Calculated properties

evGW@r2SCAN predicts that Li2NaTaS4 (space group P-42m) (+3% biaxial strain in the (001) plane) has a calculated band gap of 6.66 eV. DFT (PBEsol) predicts that tetragonal Al₂BP₂As (space group I-4m2, tetragonal) (+2% uniaxial strain along [100]) has a calculated band gap of 0.44 eV. DD-PBE0 gives monoclinic InAlBP₃ (space group Cm, monoclinic) (+2.4% uniaxial strain along [010], other dimensions held) a calculated band gap of 1.09 eV. DFT (PBEsol) gives ZnSiP2 (space group Cm) a calculated band gap of 0.27 eV. In the lab, ZnSiP2 (chalcopyrite, I-42d) shows a band gap of 2.07 eV. r2SCAN meta-GGA gives RaSrSeTe (space group R3m) (on the lattice of BaSrSeTe) a calculated band gap of 2.14 eV. HSE06 hybrid DFT predicts that trigonal In₂Al₂PAs₃ (space group P3m1, trigonal) (-2.4% biaxial strain in the (10-10) plane) has a calculated band gap of 1.62 eV. HSE12 gives SrMgPtGe2 (space group I-4m2) (+1.5% biaxial strain in the (001) plane) a calculated band gap of 0.00 eV. PBE0 gives Lu2Sc2N2O3 (space group Cm) a calculated band gap of 3.84 eV.